DFT results

Si(111), with one H on each top Si atom, etch step (*Si)3Si(NH2) + H2O(g) → (*Si)2Si(NH2)(OH) + *SiH (H2O breaking the Si-Si back bond), 1.15 nm² cell | transition-state theory on RPBE//r2SCAN+rVV10 (remark: r2SCAN+rVV10 missed its lab check on barriers) | log10 of the rate of passage through the TS in s⁻¹ per free site from the gas-phase reactant at 1 Torr and 25 °C -34.4 | log10 of the rate of passage through the TS in s⁻¹ per free site from the gas-phase reactant at 1 Torr and 250 °C -18.9 | log10 of the rate of passage through the TS in s⁻¹ per free site from the gas-phase reactant at 1 Torr and 600 °C -10.6
amorphous SiO2 with a surface Si-CH3 density of 4.1 nm⁻², etch step (*O)3Si(CH3) + HF(g) → (*O)2SiF(CH3) + *OH (HF breaking the Si-O back bond), scission of the 1.62 Å bond at the Si with starting bonds Si-O 1.62, 1.64, 1.67 Å and Si-C 1.85 Å, in-plane cell area 1.45 nm² | transition-state theory on HSE06-D3(BJ)//r2SCAN+rVV10 (remark: r2SCAN+rVV10 missed its lab check on barriers; may include the release of crowding strain; one patch of a glass that a learned potential made; one site of one small amorphous model) | log10 of the rate of passage through the TS in s⁻¹ per free site from the gas-phase reactant at 1 Torr and 25 °C -11.3 | log10 of the rate of passage through the TS in s⁻¹ per free site from the gas-phase reactant at 1 Torr and 250 °C -5.4 | log10 of the rate of passage through the TS in s⁻¹ per free site from the gas-phase reactant at 1 Torr and 600 °C -2.3 | base-10 logarithm of the first-order rate constant in s⁻¹ for reaction of the adsorbed reactant at 25 °C -7.7 | base-10 logarithm of the first-order rate constant in s⁻¹ for reaction of the adsorbed reactant at 250 °C 0.5 | base-10 logarithm of the first-order rate constant in s⁻¹ for reaction of the adsorbed reactant at 600 °C 4.9
H-passivated Si0.5Ge0.5(001)-2×1, except at the reaction site, reaction Si2H6(g) → SiH3* + SiH3* (dissociative adsorption) at the two atoms of one dimer (bare Si and bare Si), in-plane supercell area 2.46 nm² | transition-state theory on HSE06-D3(BJ)//r2SCAN+rVV10 (remark: r2SCAN+rVV10 missed its lab check on barriers; one random arrangement of the alloy) | log rate (base 10, s⁻¹ per free site) with the gas at 1 Torr as the initial state, at 400 °C 2.8 | log rate (base 10, s⁻¹ per free site) with the gas at 1 Torr as the initial state, at 600 °C 2.6 | log rate (base 10, s⁻¹ per free site) with the gas at 1 Torr as the initial state, at 800 °C 2.5 | log rate (base 10, s⁻¹ per free site) with the gas at 1 Torr as the initial state, at 1000 °C 2.5 | log₁₀ of the first-order rate constant for reaction from the adsorbed state, in s⁻¹, at 400 °C 9.0 | log₁₀ of the first-order rate constant for reaction from the adsorbed state, in s⁻¹, at 600 °C 9.7
otherwise Cl-covered Ge(001)-2×1, reaction Si2H6(g) → SiH3* + SiH3* (dissociative adsorption) at the two atoms of one dimer (bare Ge and bare Ge), 2.56 nm² cell | transition-state theory on RPBE//r2SCAN+rVV10 (remark: r2SCAN+rVV10 missed its lab check on barriers; the saddle may be that of another motion) | log rate (base 10, s⁻¹ per free site) with the gas at 1 Torr as the initial state, at 300 °C -4.4 | log rate (base 10, s⁻¹ per free site) with the gas at 1 Torr as the initial state, at 400 °C -3.5 | log rate (base 10, s⁻¹ per free site) with the gas at 1 Torr as the initial state, at 500 °C -2.8
β-Si3N4(0001) surface terminated with 6.0 F and 6.0 NH per nm², ligand transfer F* + SiCl4 → Cl* + SiFCl3, which hands Cl to a top Si atom (originally bonded to 3 N and 1 F), 1.50 nm² slab cell | transition-state theory on ωB97M-V//r2SCAN+rVV10 with a CCSD(T) cluster correction (remark: r2SCAN+rVV10 missed its lab check on barriers) | lg(r/s⁻¹) per free surface site at 150 °C, starting from the gas at a pressure of 1 Torr -25.4 | lg(r/s⁻¹) per free surface site at 250 °C, starting from the gas at a pressure of 1 Torr -20.3 | lg(r/s⁻¹) per free surface site at 350 °C, starting from the gas at a pressure of 1 Torr -16.9 | log10 of the first-order rate constant in s⁻¹ for reaction of the adsorbed reactant at 150 °C -18.6 | log10 of the first-order rate constant in s⁻¹ for reaction of the adsorbed reactant at 250 °C -12.9 | log10 of the first-order rate constant in s⁻¹ for reaction of the adsorbed reactant at 350 °C -8.9